Simulation summary

[LAK] Li2CuSn2 in I41/amd, r2SCAN structure: v_F (Fermi-surface average) = 9.15 ×10⁵ m/s
[ωB97M-V//r²SCAN+rVV10] α-AlF3(01-12) with an added AlF3 monomer, reaction Al(acac)* + F* + Sn(acac)2(g) → Al(acac)2* + SnF(acac)(g) at the added Al atom (originally bonded to 5 F), periodic surface cell, 1.92 nm² in area (remark: not checked against measurements; a state may be metastable): ligand uptake energy (negative = exothermic) = -0.79 eV
[r²SCAN-D4//ωB97X-D3(BJ)] product complex of the gas-phase ligand exchange Ta((CH3)3CN)(N(CH3)2)3 + Si2H6 → TaH((CH3)3CN)(N(CH3)2)2 + CH3N(CH3)SiH2SiH3, spin multiplicity 1 (remark: not checked against measurements): enthalpy at 298 K with respect to the infinitely separated reactants = 8.5 kJ mol⁻¹
[transition-state theory on optB88-vdW//r²SCAN+rVV10] bare Ru(0001), reaction HfI4 → HfI3* + I* at a full inhibitor layer of butanethiol (bound by BuSH → C4H9S* + ½ H2; 5.7 per nm²), less one molecule per cell,, 1.57 nm² cell, gas at 10 Pa (remark: not checked against measurements; from a constrained structure, not a true saddle; the final products' energy is unknown; the top may be a constrained point on the way into the layer; with estimated vibrations): log10(r_net / s⁻¹) per site at 150 °C, competing reactions neglected = -32.0, log10(r_net / s⁻¹) per site at 250 °C, competing reactions neglected = -26.2, log10(r_net / s⁻¹) per site at 350 °C, competing reactions neglected = -22.2
[DFT-PBEsol] fcc silver, substitutional Sc dopant (remark: this method missed its lab check): hydrostatic strain-induced shift in formation energy at ΔV/V = -1.5% = 42 meV, hydrostatic strain-induced shift in formation energy at ΔV/V = +1.5% = -40 meV, formation energy relative to the unstrained crystal at -2% biaxial strain in the (111) plane = 67 meV, formation energy relative to the unstrained crystal at +2% biaxial strain in the (111) plane = -45 meV, strain-induced shift in formation energy, uniaxial stress along [100], ε = -1% = 5 meV, strain-induced shift in formation energy, uniaxial stress along [100], ε = +1% = -5 meV
[DFT-HSE06] SiO2 film on the Si(001) substrate in model 2, Si atom (bonded to 4 O at 1.60 to 1.63 Å; 5.7 Å into the amorphous SiO2 from the interface) in a stack (remark: one small model of the interface): IAO atomic charge of silicon in the electronic ground state = 1.85 e
[harmonic transition-state theory on RPBE//rev-vdW-DF2] reaction Ta((CH3)3CN)(N(CH3)2)3* → Ta(CH3C(CH2)(CH3)N)(N(CH3)2)3* + H* on Si-terminated TaSi2(10-12) (remark: the reactant is unbound in this method, so this means little): base-10 logarithm of the forward reaction rate constant in s⁻¹ at 200 °C = -11.5, base-10 logarithm of the forward reaction rate constant in s⁻¹ at 300 °C = -7.5, base-10 logarithm of the forward reaction rate constant in s⁻¹ at 400 °C = -4.7
[ωB97M-V/SMD//B3LYP-D4] breaking of the gallium–oxygen bond by HCl in water in the Ga(OH)2(H2O)–OSn(OH)3 cluster model of indium, gallium, zinc or tin oxide (for example IGZO or ITO), 1 M pre-complexed etchant, +3 explicit H2O, new metal-ligand bond forms first (remark: this method missed its lab check; the vibrations don't confirm a saddle; includes the metal's uptake of water; the metal may hold too few waters; forms with a further bridge, which can be much lower, were left out): second-step (Ga–O bond scission) transition-state electronic energy relative to the reactants at infinite separation = -150.8 kJ mol⁻¹